Simulation summary

When La3Rh2Cu4 (C2/m) is calculated with r2SCAN, the mean Bader charge on lanthanum atoms is 1.48 e, the mean Bader charge on rhodium atoms is -1.20 e and the mean Bader charge on copper atoms is -0.51 e.